Calculated properties

Calculations on a free-standing (011) film of 8 cation layers cut from monoclinic (P21/c) HfO2 (with 3 H2O taken up on each face per 37 Å² cell) with one-shot HSE06 on r2SCAN+rVV10 orbitals and geometries (remark: not checked against measurements; sensitive to the arrangement of H; the k-mesh can miss a band edge) yield a mean electron affinity χ of the two faces, referenced to the bulk conduction band minimum of 0.88 eV.
With r²SCAN, we obtain for a random wurtzite Ga0.75Al0.25N alloy a mean Bader partial charge of Ga of 1.67 e, a mean Bader partial charge of Al of 2.50 e and a mean Bader partial charge of N of -1.87 e.
With HSE06 on r2SCAN geometries, we obtain for a Zn atom (bonded to 4 O; 3.60 Å from the defect) at an O vacancy (charge 0; the missing O was bonded to 1 Ga and 2 Zn; nearest metals Zn at 1.8 Å, Zn at 2.4 Å, Ga at 3.5 Å, Zn at 3.6 Å and Zn at 3.6 Å) in amorphous InGaZnO4 (remark: such values missed their lab check; a learned potential made the glass; it may ionize in a larger cell; includes a lasting rearrangement of the glass; the sign means little, as η is near 1) a ⁶⁷Zn quadrupole coupling constant (C_Q) of -44.1 MHz.
With RPBE on rescaled r2SCAN geometries (VASP), we obtain for Pt on Al's site at the coherent twin boundary on (111) in Al [Fm-3m] (relative to its site in the bulk) (remark: not checked against measurements) a site energy ΔE in a hexagonal (ABA) stacking environment, 0.0 Å from the central plane of the planar defect of 0.001 eV, a segregation energy in a cubic-stacked layer 2.3 Å from the fault centre of 0.102 eV and a segregation energy in a cubic-stacked layer 4.6 Å from the fault centre of -0.028 eV.
Calculations on the gas-phase reaction Te(NHtBu)2 → Te(NH2)(NHtBu) + Me2C=CH2 with CCSD(T)//PBE0-D3(BJ) (remark: not checked against measurements) yield a ΔH(298 K) of reaction of 72.8 kJ mol⁻¹.
With rev-vdW-DF2, we obtain for the reaction cyclo[CH(SiCl3)CHCHCHCH]* → (Cp)* + SiCl3* on Co/Si-terminated CoSi2(110) (remark: this method missed its lab check) an activation barrier relative to the adsorbed reactant of 1.66 eV and a transition-state energy relative to the gas-phase reactant of 0.10 eV.
With harmonic transition-state theory on RPBE//rev-vdW-DF2, we obtain for I* + NH3* → HI* + NH2* on Si-terminated NiSi2(111) (remark: a lower minimum lies just before the saddle) a log10 of the forward rate constant in s⁻¹ at 200 °C, per site at unit coverages of 4.5, a log10 of the forward rate constant in s⁻¹ at 300 °C, per site at unit coverages of 6.3 and a log10 of the forward rate constant in s⁻¹ at 400 °C, per site at unit coverages of 7.5.
Calculations on the gas-phase reaction TeCl2 + NH3 → TeCl(NH2) + HCl with ωB97M(2)//PBE0-D3(BJ) (remark: not checked against measurements; the saddle lies below the separated products; the barrier from the reactants' complex may be much higher) yield an enthalpy of activation, ΔH‡, at T = 298 K for a single step, with separated reactants as the zero of enthalpy of 17.4 kJ mol⁻¹.